Mo (110) (Im-3m) on top of CsBr (110) (Pm-3m) was studied in r2SCAN+rVV10, where its shortest nearest-neighbor distance across the interface equals 2.78 Å and its interfacial dipole energy equals 2.60 eV.